{"compound": "AgPt₃Y₄", "space_group": "R3̄m, #166", "method": "DFT (r2SCAN)", "imaginary dielectric function ε2 (interband only) at 3 eV": 5.7, "imaginary dielectric function ε2 (interband only) at 5 eV": 13}
{"compound": "Ti₂Zr₃Mg", "space_group": "P4/mmm, #123", "method": "DFT (r2SCAN)", "imaginary dielectric function ε2 (interband only) at 3 eV": 13, "imaginary dielectric function ε2 (interband only) at 5 eV": 7.0}
{"compound": "ZnNi₉Co₂", "space_group": "P4/mmm, #123", "method": "DFT (r2SCAN)", "imaginary dielectric function ε2 (interband only) at 0.5 eV": 52, "imaginary dielectric function ε2 (interband only) at 0.75 eV": 55, "imaginary dielectric function ε2 (interband only) at 1 eV": 57, "imaginary dielectric function ε2 (interband only) at 1.25 eV": 38, "imaginary dielectric function ε2 (interband only) at 1.5 eV": 30, "imaginary dielectric function ε2 (interband only) at 2 eV": 23}
{"compound": "SnYLa₂C", "space_group": "P4/mmm, #123", "method": "DFT (r2SCAN)", "imaginary dielectric function ε2 (interband only) at 0.5 eV": 6.2, "imaginary dielectric function ε2 (interband only) at 0.75 eV": 17, "imaginary dielectric function ε2 (interband only) at 1 eV": 24, "imaginary dielectric function ε2 (interband only) at 1.25 eV": 19, "imaginary dielectric function ε2 (interband only) at 1.5 eV": 13, "imaginary dielectric function ε2 (interband only) at 2 eV": 14}
{"compound": "LaCa₆Te₈", "space_group": "Fm3̄m, #225", "method": "r2SCAN+rVV10", "imaginary dielectric function ε2 (interband only) at 3 eV": 5.0, "imaginary dielectric function ε2 (interband only) at 5 eV": 8.3}
{"compound": "SnZn₂Pt₂RhY₃", "space_group": "Amm2, #38", "method": "DFT (r2SCAN)", "imaginary dielectric function ε2 (interband only) at 3 eV": 13, "imaginary dielectric function ε2 (interband only) at 5 eV": 8.0}
{"compound": "AlPtNbTi", "space_group": "Pmmm, #47", "method": "DFT (r2SCAN)", "imaginary dielectric function ε2 (interband only) at 0.5 eV": 75, "imaginary dielectric function ε2 (interband only) at 0.75 eV": 55, "imaginary dielectric function ε2 (interband only) at 1 eV": 44, "imaginary dielectric function ε2 (interband only) at 1.25 eV": 33, "imaginary dielectric function ε2 (interband only) at 1.5 eV": 22, "imaginary dielectric function ε2 (interband only) at 2 eV": 15}
{"compound": "Au₄CeSi₂", "space_group": "Cmmm, #65", "method": "DFT (r2SCAN)", "imaginary dielectric function ε2 (interband only) at 3 eV": 12, "imaginary dielectric function ε2 (interband only) at 5 eV": 6.5}